First-principles data

Within PBEsol on HSE06 geometries, ruthenium replacing aluminum (RuAl) in wurtzite aluminium nitride [P63mc, No. 186] (charge -2, spin 3/2, about C3v symmetry, nucleus: Al with 4 N at 1.88 to 1.89 Å, 5.23 Å from the atom with the most spin) (remark: the isotropic part lacks core polarization) is found to have an isotropic ²⁷Al HFCC of 2.76 MHz and a ²⁷Al anisotropic hyperfine constant b (A∥ = a + 2b) of 0.28 MHz.